Relaxed structures from a DFT study of an Al vacancy near the interface of Al2O3 on Al0.25Ga0.75N(0001)

They can include metastable forms and reference structures, such as a clean host or a free molecule. Learned potentials proposed many of the starting structures, and made any amorphous part.

A periodic cell (Al70Ga56H4N75O79, net moment 3 μB), relaxed in HSE06:
284
Lattice="11.4785 0 0 -0.4415 11.47 0 -0.3357 -0.4538 23.5157" pbc="T T T"
N 3.502 0.898 0.014
N 5.594 3.191 0.051
N 2.545 4.008 0.119
N 10.964 4.809 0.104
N 7.864 5.506 0.088
N 0.813 10.106 0.065
N 0.367 1.692 0.199
N 8.739 2.405 0.167
N 4.728 6.304 0.2
N 6.93 8.605 0.197
N 6.542 0.171 0.322
N 1.746 7.091 0.281
N 10.051 7.862 0.344
N 3.952 9.342 0.258
N 9.122 10.937 0.324
Al 5.182 1.465 0.723
Ga 2.193 2.189 0.712
Ga 10.491 3.023 0.74
Ga 7.368 3.727 0.69
Ga 4.329 4.479 0.756
Ga 1.23 5.26 0.788
Ga 9.593 6.009 0.805
Ga 6.551 6.771 0.776
Al 3.498 7.58 0.837
Ga 0.368 8.363 0.846
Ga 2.574 10.636 0.752
Ga 10.963 11.349 0.8
Al 8.29 0.726 0.879
Ga 8.674 9.109 0.895
Al 5.67 9.842 0.859
N 5.17 1.388 2.669
N 2.153 2.163 2.693
N 10.515 2.966 2.699
N 7.399 3.719 2.688
N 4.316 4.483 2.718
N 1.238 5.293 2.746
N 6.525 6.791 2.733
N 3.401 7.553 2.727
N 5.659 9.884 2.746
N 2.55 10.664 2.719
N 10.946 11.365 2.748
N 8.24 0.677 2.757
N 9.615 6.006 2.762
N 0.394 8.303 2.79
N 8.723 9.088 2.813
Al 6.501 0.176 3.323
Al 3.441 0.925 3.323
Ga 0.362 1.694 3.336
Ga 8.736 2.469 3.342
Ga 5.638 3.188 3.305
Ga 2.548 3.97 3.325
Ga 7.834 5.495 3.346
Ga 4.755 6.272 3.334
Al 1.68 7.032 3.35
Ga 3.866 9.358 3.33
Ga 10.95 4.739 3.369
Ga 10.066 7.798 3.364
Ga 6.953 8.568 3.391
Ga 0.807 10.109 3.384
Ga 9.158 10.884 3.381
N 6.517 0.158 5.224
N 3.398 0.876 5.247
N 1.655 7.005 5.245
N 0.3 1.704 5.297
N 8.774 2.453 5.306
N 5.639 3.191 5.266
N 2.535 3.956 5.282
N 10.918 4.683 5.332
N 7.805 5.52 5.302
N 4.791 6.285 5.293
N 10.023 7.812 5.318
N 6.983 8.536 5.343
N 3.835 9.363 5.29
N 0.818 10.105 5.338
N 9.158 10.817 5.337
Ga 11.371 -0.098 5.928
Ga 8.274 0.66 5.914
Ga 5.176 1.407 5.873
Ga 2.082 2.173 5.915
Al 10.491 2.937 5.934
Ga 7.408 3.711 5.904
Ga 4.312 4.478 5.871
Ga 1.211 5.229 5.931
Ga 9.595 6 5.908
Al 6.524 6.778 5.893
Ga 3.418 7.543 5.869
Ga 0.337 8.289 5.897
Al 8.727 9.058 5.913
Ga 5.637 9.846 5.883
Al 2.548 10.608 5.892
N 5.157 1.404 7.825
N 4.256 4.448 7.814
N 6.52 6.769 7.784
N 3.41 7.565 7.813
N 0.335 8.258 7.843
N 8.742 9.058 7.812
N 5.587 9.843 7.831
N 2.568 10.568 7.822
N -0.082 -0.084 7.886
N 8.262 0.672 7.881
N 2.034 2.189 7.895
N 10.476 2.871 7.851
N 7.423 3.665 7.858
N 1.231 5.19 7.909
N 9.6 5.972 7.853
Ga 3.39 0.895 8.441
Ga 5.618 3.192 8.422
Ga 4.739 6.257 8.383
Ga 6.951 8.575 8.422
Al 3.861 9.306 8.371
Ga 0.793 10.049 8.421
Ga 6.48 0.152 8.5
Al 0.304 1.651 8.512
Al 8.726 2.415 8.458
Al 2.551 3.935 8.45
Ga 10.89 4.683 8.497
Ga 7.824 5.483 8.462
Ga 1.669 7.011 8.491
Ga 10.045 7.75 8.485
Ga 9.169 10.845 8.474
N 4.056 9.11 10.24
N 8.74 2.425 10.347
N 4.748 6.213 10.292
N 0.559 9.889 10.335
N 3.412 1.133 10.386
N 5.599 3.218 10.354
N 2.617 3.95 10.357
N 7.787 5.487 10.413
N 10.03 7.695 10.434
N 6.929 8.637 10.361
N 9.159 10.827 10.424
N 6.425 0.153 10.485
N 0.253 1.624 10.472
N 10.849 4.65 10.474
N 1.672 6.976 10.47
Ga 7.376 3.68 10.95
Ga 1.202 5.157 10.897
Ga 6.464 6.802 10.947
Al 10.415 2.89 11.049
Al 4.366 4.502 10.954
Ga 8.727 9.04 10.993
Al 5.622 9.848 11.011
Ga 8.259 0.646 11.06
Ga 5.167 1.506 11.104
Ga 1.989 2.245 11.062
Ga 3.465 7.445 11.054
Ga -0.57 11.245 11.138
Ga 9.504 5.956 11.185
Ga 0.297 8.142 11.17
H 8.307 0.631 12.604
O 4.77 4.719 12.65
O 1.16 4.928 12.723
O 6.521 7.281 12.707
O 5.232 9.822 12.722
O 7.283 3.3 12.772
O 3.814 7.303 12.843
O 8.982 8.849 12.811
O -0.284 10.465 12.848
O 4.678 2.023 12.914
O 1.815 2.354 12.939
O 10.367 2.932 12.869
O 8.966 6.054 13.012
O 0.197 7.76 13.033
O 3.023 -0.231 13.39
Al 8.056 7.548 13.562
Al 5.607 3.432 13.701
Al 0.495 3.511 13.672
Al 5.223 8.15 13.722
Al 3.166 1.571 13.798
Al 8.713 2.822 13.771
Al 0.856 6.301 13.811
Al 4.214 10.647 13.897
Al 4.024 5.768 13.971
Al 10.449 9.009 13.958
Al 0.929 10.9 14.066
O -0.377 5.3 14.593
O 8.638 1.26 14.66
O 2.382 6.138 14.706
O 6.941 8.52 14.737
O 0.414 0.695 14.817
Al 9.331 5.676 14.817
O 5.355 0.449 14.879
O 4.356 4.145 14.912
O 4.225 9.25 14.908
O 5.093 6.777 14.961
O 9.61 7.584 14.981
O 6.641 2.895 15.133
O 8.994 3.93 15.056
O 0.67 9.503 15.103
O 9.438 10.186 15.073
Al 10.153 0.445 15.249
O 0.828 3.309 15.393
Al 6.952 1.085 15.455
O 2.857 1.232 15.495
O 7.523 5.855 15.484
Al 7.974 9.521 15.807
Al 6.5 7.221 16.032
Al 7.513 4.137 16.215
Al 0.964 1.726 16.299
Al -0.094 4.723 16.335
O 7.183 10.971 16.352
Al 4.415 0.925 16.482
Al 2.33 6.396 16.451
Al 4.027 9.071 16.622
O 10.57 1.312 16.689
Al 4.425 4.086 16.658
O 9.72 5.683 16.806
O 0.697 6.196 16.846
O 2.51 8.135 16.758
Al 0.959 9.071 16.786
Al 9.641 7.457 16.945
O 7.983 8.164 16.965
O 6.144 1.331 17.077
O 3.963 2.515 17.287
O 6.016 4.559 17.331
O 5.314 7.973 17.254
O 10.773 8.799 17.31
O 3.935 10.721 17.328
O 3.276 5.255 17.396
O -0.204 3.541 17.624
O 8.539 3.659 17.671
Al 9.791 2.393 17.844
Al 7.202 0.28 17.906
O 1.604 1.32 17.958
O 1.549 9.818 18.354
O 8.614 1.064 18.482
Al 9.123 5.188 18.57
Al 3.382 2.332 18.929
O 9.749 7.088 18.857
Al 5.074 7.61 18.972
Al 10.301 9.255 18.981
Al 1.547 -0.049 19.082
Al 5.944 4.597 19.15
O 5.94 10.73 19.095
O 8.705 10.02 19.241
Al 4.119 10.612 19.229
O -0.609 10.953 19.185
Al 0.308 3.383 19.342
O 2.148 3.626 19.284
Al 2.926 5.283 19.285
O 3.748 8.77 19.266
O 4.671 5.957 19.404
O 1.671 6.603 19.375
Al 9.877 0.43 19.547
O 3.451 0.575 19.499
O 10.606 2.068 19.463
Al 1.944 8.405 19.529
O 4.869 3.238 19.642
O 10.644 4.851 19.619
O 7.595 5.121 19.626
Al -0.187 6.601 19.726
Al 7.128 9.62 19.74
O 6.508 8.032 19.826
O 0.115 8.461 19.968
O 1.609 -0.325 21.009
O 0.56 3.516 21.242
O 3.039 5.085 21.209
O 4.008 10.551 21.202
O 9.292 0.551 21.27
O 6.733 1.992 21.259
O 2.056 8.617 21.347
O 3.424 2.226 21.437
Al 3.203 0.397 21.538
Al 5.266 2.875 21.471
O 8.946 3.77 21.512
O 5.834 4.715 21.46
Al 7.628 5.066 21.546
O 10.844 6.336 21.497
O 7.239 9.696 21.511
O 8.034 6.869 21.631
O 4.834 7.595 21.616
O 10.033 9.225 21.643
Al 0.483 9.546 21.625
Al 2.252 3.576 21.742
Al 10.607 4.487 21.672
Al 8.35 2.053 21.789
Al 4.489 5.843 21.836
Al 6.635 8.012 21.767
Al 3.676 8.947 21.906
Al 9.641 7.49 22.034
Al 8.754 10.421 22.015
H 0.027 1.222 22.695
H 6.236 -0.303 22.814
H 1.374 6.66 22.778

A periodic cell (Al70Ga56H4N75O79, charge -1, net moment 2 μB), relaxed in HSE06:
284
Lattice="11.4785 0 0 -0.4415 11.47 0 -0.3357 -0.4538 23.5157" pbc="T T T"
N 3.504 0.898 0.009
N 5.595 3.192 0.046
N 2.545 4.008 0.115
N 10.965 4.81 0.102
N 7.866 5.506 0.086
N 0.813 10.106 0.058
N 0.368 1.692 0.194
N 8.741 2.406 0.163
N 4.73 6.305 0.195
N 6.933 8.605 0.194
N 6.544 0.172 0.318
N 1.748 7.092 0.277
N 10.052 7.862 0.338
N 3.956 9.343 0.257
N 9.123 10.938 0.317
Al 5.183 1.465 0.722
Ga 2.194 2.19 0.711
Ga 10.493 3.023 0.741
Ga 7.369 3.728 0.691
Ga 4.329 4.48 0.755
Ga 1.232 5.261 0.789
Ga 9.595 6.01 0.806
Ga 6.552 6.771 0.776
Al 3.5 7.581 0.835
Ga 0.37 8.364 0.844
Ga 2.574 10.636 0.75
Ga 10.963 11.35 0.798
Al 8.291 0.726 0.877
Ga 8.677 9.109 0.894
Al 5.673 9.843 0.86
N 5.17 1.388 2.663
N 2.153 2.162 2.687
N 10.516 2.966 2.696
N 7.399 3.719 2.685
N 4.316 4.482 2.714
N 1.239 5.292 2.744
N 6.525 6.791 2.73
N 3.401 7.552 2.722
N 5.661 9.884 2.743
N 2.551 10.663 2.711
N 10.946 11.365 2.743
N 8.241 0.677 2.753
N 9.615 6.006 2.76
N 0.395 8.302 2.785
N 8.724 9.087 2.809
Al 6.501 0.177 3.327
Al 3.441 0.924 3.324
Ga 0.364 1.693 3.341
Ga 8.737 2.468 3.345
Ga 5.638 3.186 3.311
Ga 2.549 3.967 3.33
Ga 7.834 5.494 3.35
Ga 4.755 6.271 3.338
Ga 3.867 9.358 3.332
Ga 10.951 4.739 3.373
Al 1.681 7.031 3.352
Ga 10.067 7.798 3.368
Ga 6.954 8.568 3.394
Ga 0.809 10.109 3.385
Ga 9.159 10.883 3.384
N 6.516 0.157 5.222
N 3.397 0.875 5.235
N 1.654 7.003 5.243
N 0.301 1.703 5.294
N 8.774 2.453 5.303
N 5.638 3.188 5.264
N 2.535 3.951 5.28
N 10.918 4.683 5.33
N 7.804 5.518 5.302
N 4.791 6.283 5.292
N 10.024 7.811 5.317
N 6.983 8.533 5.341
N 3.835 9.361 5.282
N 0.818 10.103 5.331
N 9.158 10.815 5.333
Ga 11.374 -0.1 5.934
Ga 8.273 0.659 5.919
Ga 5.168 1.402 5.891
Ga 2.088 2.165 5.936
Al 10.492 2.934 5.939
Ga 7.404 3.707 5.911
Ga 4.311 4.474 5.879
Ga 1.214 5.225 5.938
Ga 9.594 5.999 5.915
Al 6.522 6.777 5.899
Ga 3.417 7.544 5.877
Ga 0.34 8.289 5.905
Al 8.726 9.058 5.918
Ga 5.634 9.846 5.888
Al 2.549 10.611 5.901
N 5.152 1.397 7.826
N 10.474 2.871 7.848
N 4.255 4.446 7.814
N 6.518 6.766 7.785
N 3.408 7.563 7.815
N 0.335 8.257 7.845
N 8.739 9.057 7.813
N 5.585 9.839 7.828
N 2.568 10.564 7.803
N -0.081 -0.086 7.883
N 8.265 0.671 7.876
N 2.034 2.185 7.895
N 7.421 3.663 7.858
N 1.231 5.188 7.908
N 9.598 5.971 7.855
Ga 5.61 3.179 8.437
Ga 4.734 6.254 8.39
Ga 6.946 8.576 8.428
Al 3.852 9.314 8.38
Ga 0.81 10.054 8.43
Ga 6.477 0.154 8.505
Al 0.31 1.651 8.515
Al 8.725 2.414 8.462
Al 2.55 3.925 8.464
Ga 10.891 4.681 8.503
Ga 7.821 5.478 8.469
Ga 1.667 7.007 8.5
Ga 10.046 7.751 8.49
Ga 9.172 10.847 8.479
Ga 3.389 0.881 8.552
N 4.047 9.109 10.24
N 8.742 2.428 10.349
N 4.743 6.212 10.297
N 0.561 9.887 10.332
N 3.374 0.939 10.435
N 5.598 3.214 10.361
N 2.61 3.954 10.361
N 7.784 5.484 10.418
N 10.026 7.696 10.437
N 6.925 8.637 10.364
N 9.161 10.832 10.424
N 6.434 0.156 10.474
N 0.256 1.628 10.463
N 10.845 4.651 10.477
N 1.664 6.968 10.479
Ga 1.207 5.137 10.907
Ga 6.458 6.801 10.944
Ga 5.06 1.47 11.041
Ga 2.073 2.159 10.999
Al 10.425 2.883 11.041
Ga 7.363 3.668 10.952
Al 4.358 4.492 10.95
Ga 8.723 9.048 10.987
Al 5.605 9.861 11.001
Ga 8.246 0.648 11.057
Ga 3.458 7.449 11.052
Ga -0.553 11.254 11.119
Ga 9.501 5.955 11.182
Ga 0.298 8.146 11.167
H 8.319 0.642 12.602
O 4.76 4.72 12.65
O 1.13 4.909 12.74
O 6.512 7.275 12.709
O 5.239 9.815 12.722
O 7.293 3.319 12.784
O 3.805 7.301 12.846
O 8.972 8.857 12.809
O -0.292 10.457 12.841
O 4.681 2.019 12.922
O 1.827 2.322 12.911
O 10.378 2.921 12.869
O 8.963 6.066 13.016
O 0.188 7.759 13.033
O 3.024 -0.254 13.442
Al 0.541 3.432 13.631
Al 8.046 7.558 13.551
Al 5.6 3.425 13.688
Al 5.215 8.15 13.713
Al 3.172 1.552 13.778
Al 8.726 2.835 13.768
Al 0.845 6.295 13.808
Al 10.441 9.012 13.947
Al 4.222 10.646 13.891
Al 4.02 5.768 13.971
Al 0.924 10.885 14.051
O -0.394 5.377 14.646
O 8.644 1.277 14.671
O 2.371 6.138 14.712
O 6.937 8.522 14.735
O 0.423 0.696 14.803
Al 9.321 5.697 14.817
O 5.358 0.445 14.886
O 4.36 4.159 14.916
O 4.231 9.25 14.908
O 5.088 6.782 14.962
O 9.582 7.606 14.993
O 6.633 2.901 15.14
O 8.999 3.945 15.059
O 0.662 9.501 15.106
O 9.437 10.197 15.068
Al 10.161 0.452 15.241
O 0.809 3.313 15.372
Al 6.953 1.094 15.451
O 2.857 1.274 15.495
O 7.52 5.861 15.498
Al 7.976 9.525 15.795
Al 6.493 7.23 16.026
Al 7.512 4.139 16.211
Al 0.992 1.725 16.275
Al -0.098 4.729 16.33
O 7.183 10.974 16.345
Al 4.417 0.935 16.473
Al 2.324 6.391 16.457
Al 4.022 9.072 16.615
O 10.588 1.305 16.686
Al 4.433 4.092 16.656
O 9.704 5.704 16.846
O 2.504 8.134 16.76
Al 0.957 9.078 16.786
O 0.711 6.165 16.912
Al 9.624 7.477 16.951
O 7.97 8.185 16.976
O 6.146 1.334 17.079
O 3.973 2.523 17.293
O 6.02 4.561 17.339
O 5.307 7.976 17.254
O 10.775 8.804 17.313
O 3.931 10.725 17.324
O 3.289 5.263 17.402
O -0.212 3.543 17.618
O 8.539 3.65 17.669
Al 9.799 2.387 17.831
Al 7.206 0.278 17.896
O 1.611 1.322 17.954
O 1.558 9.823 18.354
O 8.62 1.059 18.473
Al 9.12 5.178 18.565
Al 3.38 2.334 18.925
O 9.753 7.143 18.887
Al 5.075 7.613 18.969
Al 10.29 9.228 18.994
Al 1.541 -0.049 19.077
O 5.94 10.732 19.089
Al 5.945 4.599 19.151
Al 4.119 10.618 19.219
O -0.61 10.939 19.186
Al 0.305 3.389 19.332
O 2.146 3.629 19.281
Al 2.928 5.286 19.282
O 3.754 8.775 19.269
O 8.703 10.025 19.25
O 4.675 5.961 19.414
O 1.684 6.61 19.394
Al 9.881 0.424 19.539
O 3.455 0.58 19.501
O 10.611 2.065 19.458
Al 1.953 8.412 19.531
O 4.867 3.242 19.647
O 10.64 4.863 19.611
O 7.598 5.122 19.626
Al -0.178 6.609 19.721
Al 7.125 9.621 19.736
O 6.509 8.032 19.825
O 0.133 8.47 19.978
O 1.61 -0.32 21.006
O 0.559 3.523 21.235
O 3.043 5.083 21.208
O 4.014 10.557 21.2
O 9.293 0.553 21.265
O 6.737 1.998 21.256
O 3.422 2.228 21.436
O 2.067 8.626 21.35
Al 3.205 0.4 21.533
Al 5.266 2.877 21.473
O 8.95 3.772 21.509
O 5.838 4.718 21.46
Al 7.63 5.067 21.547
O 10.85 6.338 21.496
O 7.234 9.699 21.508
O 8.035 6.87 21.63
O 4.838 7.598 21.617
O 10.03 9.224 21.635
Al 0.488 9.547 21.618
Al 2.251 3.577 21.74
Al 10.609 4.493 21.672
Al 8.354 2.054 21.786
Al 4.491 5.845 21.831
Al 6.637 8.014 21.766
Al 3.685 8.954 21.906
Al 9.644 7.49 22.028
Al 8.753 10.421 22.008
H 0.027 1.222 22.69
H 6.237 -0.304 22.809
H 1.376 6.659 22.774

A periodic cell (Al70Ga56H4N75O79, charge -2, net moment 1 μB), relaxed in HSE06:
284
Lattice="11.4785 0 0 -0.4415 11.47 0 -0.3357 -0.4538 23.5157" pbc="T T T"
N 3.505 0.897 0.007
N 5.595 3.19 0.042
N 2.544 4.008 0.113
N 10.966 4.81 0.099
N 7.867 5.505 0.082
N 0.813 10.105 0.053
N 0.368 1.692 0.188
N 8.741 2.404 0.159
N 4.731 6.303 0.19
N 6.935 8.604 0.191
N 6.546 0.171 0.314
N 1.75 7.091 0.272
N 10.053 7.861 0.331
N 3.96 9.342 0.255
N 9.124 10.937 0.31
Al 5.183 1.463 0.723
Ga 2.195 2.188 0.712
Ga 10.494 3.022 0.741
Ga 7.369 3.726 0.692
Ga 2.576 10.634 0.749
Ga 4.329 4.479 0.754
Ga 1.232 5.26 0.79
Ga 9.596 6.011 0.806
Ga 6.552 6.77 0.776
Al 3.502 7.58 0.833
Ga 0.371 8.363 0.841
Ga 10.964 11.348 0.796
Al 8.293 0.724 0.876
Ga 8.679 9.108 0.892
Al 5.675 9.842 0.861
N 8.242 0.675 2.749
N 5.172 1.387 2.659
N 2.154 2.16 2.683
N 10.517 2.965 2.692
N 7.399 3.718 2.682
N 4.317 4.481 2.71
N 1.239 5.291 2.739
N 6.526 6.79 2.727
N 3.402 7.551 2.718
N 5.662 9.883 2.741
N 2.551 10.662 2.705
N 10.947 11.364 2.736
N 9.615 6.006 2.756
N 0.395 8.3 2.778
N 8.725 9.086 2.805
Al 6.503 0.175 3.33
Al 3.441 0.922 3.327
Ga 0.365 1.69 3.345
Ga 8.737 2.466 3.348
Ga 5.638 3.184 3.314
Ga 2.549 3.966 3.333
Ga 4.755 6.271 3.341
Ga 3.866 9.357 3.336
Ga 10.951 4.737 3.375
Ga 7.835 5.494 3.353
Al 1.681 7.031 3.353
Ga 10.069 7.798 3.373
Ga 6.955 8.568 3.398
Ga 0.809 10.108 3.387
Ga 9.162 10.882 3.389
N 6.517 0.155 5.22
N 3.397 0.872 5.232
N 1.654 7.002 5.238
N 0.301 1.699 5.291
N 8.774 2.451 5.299
N 5.638 3.187 5.262
N 2.536 3.95 5.276
N 10.917 4.681 5.326
N 7.804 5.517 5.3
N 4.791 6.282 5.289
N 10.024 7.811 5.314
N 6.983 8.533 5.34
N 3.833 9.36 5.278
N 0.818 10.101 5.321
N 9.16 10.813 5.331
Ga 8.275 0.655 5.926
Ga 5.167 1.399 5.897
Ga 2.088 2.162 5.942
Al 10.494 2.931 5.942
Ga 7.405 3.706 5.916
Ga 4.31 4.472 5.885
Ga 1.214 5.225 5.942
Ga 9.596 6 5.922
Al 6.522 6.776 5.904
Ga 3.414 7.544 5.882
Ga 0.342 8.293 5.92
Al 8.728 9.057 5.926
Ga 5.63 9.845 5.895
Al 2.542 10.608 5.917
Ga 11.381 -0.108 5.953
N 5.155 1.398 7.825
N 10.472 2.87 7.845
N 4.254 4.445 7.815
N 6.516 6.765 7.786
N 3.406 7.561 7.813
N 0.335 8.248 7.839
N 8.739 9.056 7.814
N 5.582 9.838 7.829
N 2.562 10.562 7.801
N -0.078 -0.088 7.884
N 8.265 0.67 7.876
N 2.035 2.185 7.891
N 7.421 3.662 7.858
N 1.229 5.182 7.903
N 9.597 5.969 7.855
Ga 5.609 3.178 8.443
Ga 4.73 6.256 8.395
Ga 6.946 8.578 8.433
Al 3.838 9.318 8.388
Ga 6.478 0.153 8.509
Al 0.311 1.643 8.519
Al 8.726 2.412 8.466
Al 2.547 3.922 8.47
Ga 10.889 4.678 8.507
Ga 7.822 5.479 8.474
Ga 1.66 7.007 8.506
Ga 10.054 7.754 8.505
Ga 0.804 10.036 8.544
Ga 9.183 10.847 8.493
Ga 3.386 0.868 8.561
N 4.052 9.105 10.241
N 4.736 6.215 10.299
N 3.4 0.981 10.431
N 8.742 2.43 10.351
N 5.607 3.229 10.365
N 2.603 3.965 10.363
N 7.779 5.486 10.42
N 10.011 7.679 10.443
N 6.92 8.639 10.365
N 0.687 9.908 10.389
N 9.154 10.841 10.431
N 6.436 0.16 10.476
N 0.26 1.628 10.454
N 10.84 4.644 10.478
N 1.652 6.962 10.475
Al 4.351 4.496 10.949
Ga 1.197 5.146 10.908
Ga 6.452 6.806 10.937
Ga 5.071 1.485 11.037
Ga 2.071 2.155 10.984
Al 10.433 2.869 11.036
Ga 7.369 3.673 10.956
Ga 3.437 7.457 11.044
Ga 8.735 9.05 10.973
Al 5.601 9.866 10.999
Ga 8.256 0.643 11.059
Ga 0.311 8.233 11.12
Ga -0.484 11.178 11.067
Ga 9.502 5.961 11.175
H 8.287 0.676 12.607
O 4.748 4.721 12.653
O 1.114 4.913 12.746
O 6.493 7.266 12.709
O 5.238 9.813 12.724
O 7.296 3.333 12.794
O 3.79 7.3 12.844
O 8.941 8.86 12.806
O 4.691 2.021 12.934
O 1.835 2.329 12.907
O 10.383 2.922 12.872
O -0.341 10.457 12.875
O 8.95 6.066 13.02
O 0.168 7.77 13.024
O 3.024 -0.247 13.45
Al 8.028 7.557 13.538
Al 0.551 3.422 13.62
Al 5.599 3.431 13.687
Al 5.199 8.148 13.705
Al 3.173 1.553 13.77
Al 8.736 2.838 13.764
Al 0.828 6.314 13.794
Al 10.426 9.013 13.908
Al 4.217 10.646 13.886
Al 4.005 5.773 13.967
Al 0.917 10.872 14.031
O 8.655 1.285 14.683
O -0.4 5.412 14.669
O 2.353 6.144 14.716
O 6.929 8.518 14.736
O 0.442 0.7 14.799
Al 9.313 5.707 14.809
O 5.362 0.438 14.889
O 4.359 4.168 14.92
O 4.22 9.25 14.905
O 5.075 6.784 14.964
O 9.564 7.612 14.998
O 6.628 2.901 15.145
O 9.001 3.952 15.061
O 0.699 9.516 15.121
O 9.442 10.194 15.073
Al 10.18 0.448 15.228
Al 6.958 1.093 15.445
O 0.802 3.318 15.369
O 2.867 1.297 15.496
O 7.512 5.859 15.508
Al 7.979 9.52 15.785
Al 6.485 7.231 16.021
Al 7.512 4.136 16.208
Al 1.012 1.722 16.26
Al -0.103 4.728 16.328
O 7.178 10.966 16.337
Al 4.425 0.939 16.465
Al 2.315 6.385 16.461
Al 4.017 9.069 16.609
O 10.604 1.293 16.684
Al 4.438 4.095 16.655
O 2.504 8.125 16.781
Al 0.966 9.092 16.79
O 9.693 5.714 16.871
Al 9.619 7.487 16.945
O 0.716 6.136 16.956
O 7.966 8.194 16.983
O 6.151 1.331 17.079
O 3.983 2.526 17.294
O 6.022 4.56 17.346
O 5.305 7.977 17.254
O 10.786 8.801 17.314
O 3.932 10.725 17.323
O 3.295 5.264 17.405
O -0.226 3.542 17.617
O 8.536 3.635 17.666
Al 9.804 2.374 17.82
Al 7.21 0.269 17.886
O 1.623 1.33 17.959
O 1.57 9.829 18.361
O 8.625 1.049 18.464
Al 9.115 5.158 18.56
Al 3.365 2.329 18.913
O 9.761 7.183 18.907
Al 5.076 7.612 18.967
Al 10.287 9.206 18.998
Al 1.54 -0.048 19.079
O 5.943 10.728 19.085
Al 5.942 4.595 19.154
Al 4.12 10.619 19.213
O -0.607 10.929 19.184
Al 0.298 3.39 19.326
O 2.14 3.631 19.277
Al 2.929 5.285 19.279
O 3.761 8.776 19.277
O 8.706 10.025 19.255
O 4.675 5.962 19.42
O 1.691 6.612 19.407
Al 9.883 0.415 19.533
O 3.459 0.58 19.504
O 10.613 2.058 19.454
Al 1.961 8.414 19.533
O 4.857 3.243 19.649
O 10.635 4.869 19.608
O 7.599 5.117 19.625
Al -0.173 6.613 19.715
Al 7.126 9.615 19.73
O 6.511 8.027 19.823
O 0.148 8.477 19.986
O 1.611 -0.316 21.006
O 0.557 3.525 21.231
O 3.044 5.079 21.208
O 4.02 10.56 21.202
O 9.292 0.552 21.26
O 6.737 2.002 21.25
O 3.419 2.228 21.44
O 2.076 8.63 21.353
Al 3.208 0.4 21.532
Al 5.262 2.876 21.47
O 8.952 3.77 21.506
O 5.839 4.717 21.456
Al 7.631 5.064 21.547
O 10.856 6.338 21.494
O 7.233 9.697 21.504
O 8.036 6.866 21.627
O 4.841 7.598 21.616
O 10.029 9.222 21.63
Al 0.492 9.546 21.614
Al 2.248 3.576 21.738
Al 10.61 4.495 21.672
Al 8.354 2.053 21.783
Al 4.492 5.845 21.826
Al 6.64 8.012 21.765
Al 3.693 8.957 21.906
Al 9.646 7.489 22.021
Al 8.752 10.419 22.001
H 0.029 1.221 22.685
H 6.237 -0.306 22.806
H 1.377 6.657 22.769
